DFT results

orthorhombic CsNbS3 in Amm2, no. 38 by PBEsol -> ρ 3.892 g/cm^3, ⟨dNN⟩ 2.509 Å, lattice constant a 4.277 Å, mean distance d_avg of the 11 nearest atoms from the Cs site 3.629 Å
PbMn2F6 in P-31m by r2SCAN -> ρ 5.148 g/cm^3, ⟨dNN⟩ 2.155 Å, lattice constant a 5.574 Å, cell parameter along the c axis 5.166 Å, mean distance d_avg of the 6 nearest atoms from the Mn site 2.114 Å
tetragonal LiScPdGe in P4/nmm, no. 129 by r2SCAN -> ρ 5.736 g/cm^3, ⟨dNN⟩ 2.691 Å
rhombohedral Ga5N2PSb2 in R3m, no. 160, external pressure of 7.5 GPa by r2SCAN -> ρ 6.359 g/cm^3, ⟨dNN⟩ 2.205 Å, shortest bond length from P to its first coordination sphere 2.302 Å, distance from P to its farthest first-shell neighbor 2.490 Å, dilatation ΔV/V -13.35 %
hexagonal ScV2B6 in P6/mmm, no. 191, P6/mmm configuration, 42% heteroatomic pairs by r2SCAN -> ρ 4.643 g/cm^3, ⟨dNN⟩ 1.944 Å, lattice constant a 5.222 Å, cell parameter along the c axis 6.413 Å
α-PbO2-type germanium dioxide by HSE06 -> ρ 6.374 g/cm^3, ⟨dNN⟩ 1.864 Å, lattice constant a 4.308 Å, b lattice parameter 5.316 Å, cell parameter along the c axis 4.761 Å, mean distance d_avg of the 7 nearest atoms from the Ge site 2.036 Å [observed: GeO2 (α): density 6.239 g/cm³]
trigonal InGaB2N4 in P3m1, no. 156 by HSE06 -> ρ 5.786 g/cm^3, ⟨dNN⟩ 1.693 Å, lattice constant a 2.951 Å, cell parameter along the c axis 9.975 Å, mean distance d_avg of the 4 nearest atoms from the Ga site 1.874 Å
BaLa2MgS5 in I4/mcm by r2SCAN -> ρ 4.436 g/cm^3, ⟨dNN⟩ 2.655 Å, lattice constant a 8.020 Å, cell parameter along the c axis 13.96 Å, mean distance d_avg of the 4 nearest atoms from the Mg site 2.364 Å